Calculations on a (10$\bar{1}$0) slab of Ca$_3$Pt$_2$In$_3$ (P$\bar{6}$2m) (6.4 Å film) with vdW-DF-cx yield a work function φ of 3.1 eV.

With r²SCAN, we obtain for a (110) slab of Mo$_2$RhNi (Pmmm) (4.4 Å film) a work function φ of 4.8 eV.

With r²SCAN, we obtain for the (100) surface of Zr2Co2Au (P4/mbm) (3.4 Å film) a work function φ of 3.9 eV.

Calculations on a (110) slab of CaY$_2$Ru (P4/mmm) (12.0 Å film) with PBEsol yield a work function φ of 3.1 eV.

With PBEsol, we obtain for a (100) slab of Sr$_2$Sc$_2$Bi$_2$S (I4/mmm) (9.7 Å film) a work function φ of 2.9 eV.

With r2SCAN+SOC, we obtain for the (001) surface of Ba2Sr2Ca3 (P-1) (17.4 Å film) a work function φ of 2.7 eV.

With PBEsol, we obtain for a (100) slab of LaPdNiGe$_2$ (P4/nmm) (4.2 Å film) a work function φ of 4.0 eV.

Calculations on the (010) surface of NiSnSb (Pmn21) (10.9 Å film) with LDA yield a work function φ of 4.6 eV.

With HISS, we obtain for a (11$\bar{2}$0) slab of YCo$_2$Zn (R3m) (8.0 Å film) (remark: doubtful) a work function φ of 3.7 eV.

Calculations on a (010) slab of HfNb$_3$C$_2$N$_2$ (Cm) (6.1 Å film) with PBEsol yield a work function φ of 4.0 eV.

Calculations on a (110) slab of NbCo$_4$Al$_5$ (P4/mmm) (4.0 Å film) with PBEsol yield a work function φ of 4.6 eV.

Calculations on a (001) film of MoNiB$_2$ (about 13 Å thick (on the ordered crystal's own axes), with Ir for the outermost Ni) with HSE12 yield a work function φ of 4.7 eV.

Calculations on a (110) slab of Ti$_2$MoCu (P4/mmm) (4.5 Å film) with LDA yield a work function φ of 4.1 eV.

With rev-vdW-DF2, we obtain for a sheet of MnS$_2$ (R$\bar{3}$m) (1 layer) a work function φ of 5.9 eV.

Calculations on a (001) slab of LaIr$_4$Ge$_6$ (I$\bar{4}$2m) (4.5 Å film) with HSE06 yield a work function φ of 4.9 eV.

With r²SCAN, we obtain for a (0001) slab of Pd$_3$Ag (P6$_3$/mmc) (9.1 Å film) a work function φ of 5.0 eV.